{"compound": "TiTaWMo", "space_group": "Cmm2, orthorhombic", "system": "+1.6% biaxial strain in the (010) plane", "method": "revTPSS", "theoretical band gap [eV]": 0.0}
{"compound": "GaP", "space_group": "R3̄m, rhombohedral", "lab value": "GaP (phase not stated): band gap = 2.25 eV (300 K, thermal band gap)", "method": "PBE+D3", "theoretical band gap [eV]": 0.8}